Computed values

compound & system & functional & remark & percentage change from bulk in the separation of cation layers 1 and 2 (labelled from the surface inwards, mean of upper and lower faces) [%] & percentage change from bulk in the separation of cation layers 2 and 3 (labelled from the surface inwards, mean of upper and lower faces) [%] & percentage change from bulk in the separation of cation layers 3 and 4 (labelled from the surface inwards, mean of upper and lower faces) [%] & percentage change from bulk in the separation of cation layers 4 and 5 (labelled from the surface inwards, mean of upper and lower faces) [%] \\
\hline
substrate-free ZrO2 film 8 cation layers thick, cut parallel to the (-101) plane of the monoclinic P21/c crystal & with 3 HF taken up on each face per 35 Å² cell & r2SCAN+rVV10 & not checked against measurements & 2.3 & 1.5 & 0.5 & 1.0 \\